Simulation summary

HSE06 predicts that Sn on Se's site in MgZnSe2 (space group P-4m2) (an ordered alloy) (remark: the host's gap may be too narrow) has a transition level above valence band (+1/0) of 1.32 eV, a transition level below conduction band (+1/0) of 1.62 eV, a transition level above valence band (0/-1) of 2.14 eV and a transition level below conduction band (0/-1) of 0.80 eV. HSE06 gives a nearest-neighbor C_i–Al_Si pair in 4H-silicon carbide (space group #186) (minimum-energy configuration at every charge state) (remark: its two charges lie on unlike sites or axes; not checked against measurements) a transition level above valence band (+1/0) of 1.47 eV, a pressure coefficient of the transition level's height above the valence band (+1/0) of 0 meV/GPa and a pressure coefficient of the transition level's depth below the conduction band (+1/0) of 2 meV/GPa. r2SCAN gives an extra Au atom in amorphous SiO2 (mean over cells' lowest sites) (remark: not checked against measurements; a learned potential made the glass; charge or spin leaves the guest in some cells; an electronic state is unsure; inside a band) a transition level above valence band (+3/+2) of -1.16 eV. DD-r²SCAN predicts that Si on Y's site in cubic Y2O3 (space group Ia-3) (on the Y site with 6 O neighbours at a mean 2.28 Å, net spin 0 μB at charge -1 and 1 μB at charge -2, in a metastable form at charge -2) (remark: it has rearranged away from the named sites; the host itself traps this carrier about as well) has a transition level above valence band (-1/-2) of 6.34 eV and a transition level below conduction band (-1/-2) of 0.47 eV. HISS predicts that Cl_N in aluminum nitride (total magnetic moment 0 μB for q = 0 and 1 μB for q = -1) (remark: this method missed its lab check) has a transition level above valence band (0/-1) of 5.93 eV and a transition level below conduction band (0/-1) of 0.69 eV. r²SCAN with HSE06 band edges gives Ba_Si in hafnium silicate (space group #141) (remark: a charge may not be stable; the host's gap may be too narrow; the carriers probably lie mostly on the host's atoms) a transition level above valence band (+3/+2) of 0.91 eV, a transition level below conduction band (+3/+2) of 6.34 eV, a transition level above valence band (+2/+1) of 0.93 eV and a transition level below conduction band (+2/+1) of 6.32 eV. DD-r²SCAN predicts that a nearest-neighbor Si_i–Au_Si pair in silicon (net spin moment: 1 μB for charge 0, 0 μB for charge -1, metastable defect configuration for charge 0) (remark: it has rearranged away from the named sites; one charge is never the lowest (negative U)) has a transition level above valence band (0/-1) of 0.60 eV and a transition level below conduction band (0/-1) of 0.55 eV. r²SCAN with HSE06 band edges + a polaron self-interaction correction gives Sr_La in rhombohedral lanthanum aluminate (remark: r2SCAN misplaces the host's 4f levels; may be too deep; the host's gap may be too narrow; this method missed its lab check) a transition level above valence band (0/-1) of 0.62 eV and a transition level below conduction band (0/-1) of 4.69 eV. DD-RSH-CAM predicts that Cr_i in Al7BN8 (space group #8) (ordered alloy) (remark: a lower state may be missing; less sure for a partly filled d or f shell; a charge may not be stable; this method missed its lab check) has a transition level above valence band (0/-1) of 4.55 eV, a transition level below conduction band (0/-1) of 1.34 eV, a transition level above valence band (-1/-2) of 4.74 eV, a transition level below conduction band (-1/-2) of 1.16 eV, a transition level above valence band (-2/-3) of 4.74 eV and a transition level below conduction band (-2/-3) of 1.16 eV. HSE06 gives a nearest-neighbor C_O–C_Al pair in alpha-alumina (space group #167) (minimum-energy configuration at every charge state) (remark: not checked against measurements) a transition level above valence band (-1/-3) of 5.74 eV, a pressure coefficient of the transition level's height above the valence band (-1/-3) of 37 meV/GPa and a pressure coefficient of the transition level's depth below the conduction band (-1/-3) of 14 meV/GPa. DD-RSH-CAM gives a substitutional B impurity at the Zn site in cubic ordered Mg₀.₁₂₅Zn₀.₈₇₅Se (space group F4̄3m) (ordered alloy, 24g Wyckoff site, 4-fold Se coordination, average bond length 2.46 Å) (remark: a charge may not be stable; this method missed its lab check) a transition level above valence band (+1/-1) of 3.11 eV and a transition level below conduction band (+1/-1) of 0.09 eV. HSE06 gives a nearest-neighbor Cu_i–La_Hf pair in m-hafnium oxide (minimum-energy configuration at every charge state) (remark: not checked against measurements) a transition level above valence band (+1/0) of 2.67 eV, a pressure coefficient of the transition level's height above the valence band (+1/0) of -15 meV/GPa and a pressure coefficient of the transition level's depth below the conduction band (+1/0) of 15 meV/GPa. r²SCAN with HSE06 band edges predicts that Co_i in fluorite calcium fluoride (remark: a lower state may be missing; less sure for a partly filled d or f shell; an unsure finite-size correction; the host's gap may be too narrow) has a transition level above valence band (+2/+1) of 4.98 eV and a transition level below conduction band (+2/+1) of 4.47 eV. G0W0@r²SCAN + r²SCAN relaxation energies predicts that Au_i in zircon-type ZrSiO4 (remark: a lower state may be missing; spin-orbit coupling matters here, and is left out; less sure for a partly filled d or f shell; the carriers may be the host's own; an unsure finite-size correction; the host's gap may be too narrow; not converged with the cell's size; not checked against measurements) has a transition level above valence band (+3/+2) of 1.18 eV. DD-r²SCAN gives a nearest-neighbor Cd_Ga–Ca_Ga pair in gallium nitride (total magnetic moment 0 μB for q = 0 and 1 μB for q = -1) (remark: the spin is unsure; may be a broken-symmetry spin state) a transition level above valence band (0/-1) of 0.68 eV and a transition level below conduction band (0/-1) of 3.01 eV. HSE06 on r²SCAN geometries gives antimony interstitial in amorphous La2O3 (averaged over the lowest-energy site in each cell) (remark: not checked against measurements; a learned potential made the glass; this method may prefer other sites; charge or spin leaves the guest in some cells; an electronic state is unsure; a charge between them is left out, as it didn't stay on the guest) a transition level above valence band (+5/+3) of 1.24 eV.